Computed values

crystal; space group; system; method; remark; result
ZnO(10-10) (wurtzite, clean surface); -; "C atom (in C4H10AlO; bonded to 3 H and Al) of the adsorbed product of the step AlMe2(OiPr) → AlMe(OiPr)* + Me*, coverage 0.75 × 10¹⁴ cm⁻²"; HSE06 ΔSCF on r²SCAN+rVV10 geometries; "not checked against measurements; the product may have lower forms"; ΔEB(C 1s) relative to gaseous Me2AlOiPr (reference C bound to 3 H and Al) -0.91 eV
gaseous IrHCl3I; -; -; r²SCAN-D4//ωB97X-D3(BJ); "the singlet is spin-contaminated, so the true gap may be twice this; strong spin-orbit coupling is left out"; ES − ET 5.1 kJ/mol
amorphous In-Zn oxide (In:Zn = 1:5); -; "O atom (bonded to 4 Zn; 3.36 Å from the defect) at an O vacancy (charge 0; the missing O was bonded to 4 Zn; nearest metals Zn at 1.7 Å, Zn at 1.8 Å, Zn at 1.9 Å, Zn at 2.1 Å and Zn at 3.2 Å)"; r2SCAN; "not checked against measurements; a learned potential made the glass; it may ionize in a larger cell; with the core hole its sign may differ"; "O 1s BE shift (initial state only) vs. mean O BE of the defect-free film 0.06 eV; initial-state O 1s core-level shift (CLS) from the same atom's binding energy in the pristine structure -0.04 eV"
fluorinated m-ZrO₂(-111) slab with F coverage of 18.0 nm⁻²; -; recoil ejection of ZrF from the surface, ZrF pushed outward along the surface normal as a whole, 3 Zr-O and 4 Zr-F bonds to the substrate, Zr 1.80 Å under the highest atom, 1.33 nm² surface cell, 0 K; r²SCAN molecular dynamics; "not checked against measurements; it probably comes clear as an ion, and the cost of making it neutral is counted"; estimated kinetic energy of outward center-of-mass motion of escaped ZrF₃ for a recoil of 15.45 eV 0.28 eV
individual V atom on the (0001) surface of Ru; -; -; PBEsol; the same calculation in r2SCAN+rVV10 missed its lab check on barriers; Ed (hopping, easiest direction) 0.476 eV
pristine AlN(10-10); -; ordered monolayer of the sulfonic acid C10H5F17O3S (R-SO3H → RSO3* + H*, R = 1H,1H,2H,2H-perfluorodecyl, H* on a surface anion), molecules packed at 2.59 per nm², 2 to a cell; BEEF-vdW on rev-vdW-DF2 geometries; not checked against measurements; reaction energy per molecule relative to the uncoated surface and gas-phase molecules (negative = favorable) -5.44 eV
alpha-aluminum oxide; -; substitutional Y on the Al site paired with substitutional C on the Al site (Y_Al–C_Al), charge 0, spin 1/2, about C1 symmetry, nucleus: O with 1 C at 1.38 Å, 2 Al at 1.94 to 2.17 Å and 1 Y at 2.29 Å, 1.38 Å from the atom with the most spin; r²SCAN on HSE06 geometries; in a test radical the isotropic part was over 25% off the all-electron value; "isotropic ¹⁷O HFCC -22.8 MHz; ¹⁷O dipolar hyperfine coupling T (A∥ = a_iso + 2T) -14.8 MHz"
reaction Co(Me-amd)2* → Co(CH3NC(CH2)NCH3)(Me-amd)* + H* on Si-terminated CoSi2(111) precovered with 6.1 I per nm²; -; 1.49 nm² cell, Me-amd: N,N'-dimethylacetamidinate; optB88-vdW//rev-vdW-DF2; "the same calculation in rev-vdW-DF2 missed its lab check on clean surfaces' barriers; the surface itself rearranges; the search may have missed a lower arrangement of the layer"; ETS relative to the gas-phase reactant 0.67 eV
a bilayer of α-In2Se3-type Al2Te3 (fourfold side down) in AbBcA CbBaC stacking; -; sites lettered from the bottom, anions in capitals; optB86b-vdW; "not checked against measurements; rough, as the gap is nearly or fully closed; sensitive to the choice of valence shells"; "stacking energy relative to AbBcA BaAcB 0.30 meV per unit cell; interlayer gap Δz between the interfacial atomic planes 3.426 Å"
amorphous indium gallium zinc oxide with an atomic ratio of In:Ga:Zn = 2:3:1; -; "O atom (bonded to 2 In, 1 Ga and 1 Zn; 2.98 Å from the defect) at interstitial H (charge -1; as H on metal; nearest metals Ga at 1.7 Å, In at 2.2 Å, Ga at 2.8 Å, Zn at 2.9 Å and In at 3.0 Å)"; HSE06 on r²SCAN geometries; "such values missed their lab check; a learned potential made the glass; usually not the lowest form at this charge; includes a lasting rearrangement of the glass"; ¹⁷O QCC (C_Q) -1.42 MHz
hydroxylated α-cristobalite SiO₂(101) (single silanols, 4.9 OH/nm²); -; "reaction O-Hf(OiPr)3* → O-Hf(OH)(OiPr)2* + MeCH=CH2 (alkene elimination; following O-H* + Hf(OiPr)4 → O-Hf(OiPr)3* + iPrOH; the grafted Hf is bonded to one O and one OH of the surface), 1.63 nm² supercell"; HSE06-D3(BJ)//r²SCAN+rVV10 with a ωB97M-V cluster correction; not checked against measurements; "reaction energy to the separated products 0.97 eV; ΔE to the adsorbed products (before desorption) 0.44 eV; energy change on desorption of the product molecule (adsorbed → gas) 0.53 eV"
thermal ALD of HfN on Hf/N-terminated HfN(100) from Hf(N(CH3)2)4, then H2, then NH3; -; doses: 10 Pa for 2 s then 100 Pa for 10 s then 100 Pa for 10 s, with 5 s purges; a mean-field microkinetic model on RPBE//rev-vdW-DF2 (worse than guessing on published processes); "this model missed its lab check; the model lacks some of a nitride's states, so a lack of growth may be false; growth from the precursor alone may be false; the model has no sink for the precursor's carbon, so any that stays limits growth; no growth of HfN; that may be false, as this functional puts deposition too far uphill"; "net Hf atom uptake per ALD cycle at 100 °C 0.00 atoms/nm²; net N atom uptake per ALD cycle at 100 °C 0.00 atoms/nm²; net Hf atom uptake per ALD cycle at 200 °C 0.00 atoms/nm²; net N atom uptake per ALD cycle at 200 °C 0.00 atoms/nm²; net Hf atom uptake per ALD cycle at 300 °C 0.00 atoms/nm²; net N atom uptake per ALD cycle at 300 °C 0.00 atoms/nm²"
the aqueous cleavage of the Ge-O bond of GeF3-OSiH3 (a cluster model of SiGe's oxide) by HCl; -; 3 further explicit waters, etchant at 1 mol/L, its parts already together, associative path; PBE0-D3(BJ)/SMD//B3LYP-D4; this method missed its lab check; log10 of the pseudo-first-order Eyring rate constant per bond in s⁻¹ at 25 °C and 1 mol/L preassociated etchant 7.2
(V_O + 2H) defect near the interface of orthorhombic HfO₂(100) on an amorphous SiO₂ layer; -; in orthorhombic HfO₂, 0.3 Å from interface 1; r2SCAN; "one site in one model; a metastable level in HSE06; the same calculation in HSE06 missed its lab check"; "CTL (+2/+1) relative to the o-HfO₂ VBM 3.91 eV; CTL (+1/0) relative to the o-HfO₂ VBM 2.03 eV"
rutile tin dioxide; P4₂/mnm; substitutional Pt on the Sn site (Pt_Sn); HSE06; -; emission bandwidth at 300 K for electron capture by a center of charge +1 0.60 eV
an adlayer of MeCp on Si-terminated HfSi(210) (axes b < c < a); -; 2.14 nm² cell; optB88-vdW//rev-vdW-DF2; "not checked against measurements; a forced packing, past saturation"; adlayer formation energy per adsorbate at 4.2/nm², with gaseous CH₄ and H₂ as reference states 5.83 eV
surface reaction SiH₄* → SiH₃* + H* over PtSi(011), Si-terminated, axes b < a < c, with a preadsorbed Si density of 15.8 per nm²; -; surface cell area 1.58 nm²; rev-vdW-DF2; "not checked against measurements; the surface itself rearranges; the layer rearranges into a lower form than its reference; an adsorbed state may be short-lived; the search may have missed a lower arrangement of the layer"; ΔE_rxn (species adsorbed separately) -1.25 eV
4H-silicon carbide; -; substitutional Mg on the Si site paired with a C antisite on the Si site (Mg_Si–C_Si), 4H polytype, charge 0, spin 1, on the hexagonal site of Si and the quasi-cubic site of Si, about C1 symmetry, nucleus: Mg with 4 C at 2.09 to 2.21 Å, part of the defect, 3.12 Å from the atom with the most spin; DD-PBE0 on HSE06 geometries; the ground state is unsure; "²⁵Mg quadrupolar coupling constant CQ -9.38 MHz; spin density integrated over the atom's Voronoi cell 0.051 electrons"
reaction Ir(EtCp)(cod)* → Ir(cod)* + (EtCp)* on Ir(211) precovered with 5.5 H per nm²; -; 1.82 nm² cell, cod: 1,5-cyclooctadiene; r²SCAN+rVV10//rev-vdW-DF2; "the same calculation in rev-vdW-DF2 missed its lab check on clean surfaces' barriers; the barrier may be far too high, as the path may not begin at the reactant's lowest pose; any barrier to entering the layer is left out; DFT didn't follow the whole path"; ETS relative to the gas-phase reactant -0.96 eV
the reaction H2* + F* → HF* + H* on Mo(321) precovered with 10.8 F per nm²; -; 1.11 nm² cell; rev-vdW-DF2; this method missed its lab check on clean surfaces' barriers; "transition-state energy relative to the separately adsorbed reactants 0.95 eV; Ea,rev (from separately adsorbed products) 0.69 eV"
S3 Se1 Zn4; P-43m; interstitial Au atom (Auᵢ), alloy with an ordered atomic arrangement; HSE06; "a lower state may be missing; a further charge may be stable; this method missed its lab check"; "highest thermodynamically stable charge state 1 e; lowest charge state that is stable -1 e"
diamond cubic silicon; -; Te on a lattice site paired with C on a lattice site (Te_Si–C_Si), lowest-energy structure taken separately for each charge; HSE06; -; "E(+1/0) - E_VBM 0.51 eV; pressure coefficient of the (+1/0) charge transition level with respect to the valence band edge -10 meV/GPa; pressure coefficient of EC − ε(+1/0) -8 meV/GPa"
amorphous In-Ga oxide (In:Ga = 2:1); -; "O atom (bonded to 1 In and 2 Ga; 2.45 Å from the defect) at an O vacancy holding two H (charge 0; as two H on metals; the missing O was bonded to 2 In and 2 Ga; nearest metals In at 1.9 Å, Ga at 2.1 Å, In at 2.1 Å, Ga at 2.9 Å and Ga at 3.4 Å)"; LAK on r²SCAN geometries; "such values missed their lab check; a learned potential made the glass; includes a lasting rearrangement of the glass"; ¹⁷O QCC (C_Q) 5.40 MHz
the reaction SiF3CH3* → CH3* + SiF3* on Si-terminated ZrSi2(021) (axes c < a < b); -; -; r²SCAN+rVV10//rev-vdW-DF2; not checked against measurements; ΔE_rxn (species adsorbed separately) -1.10 eV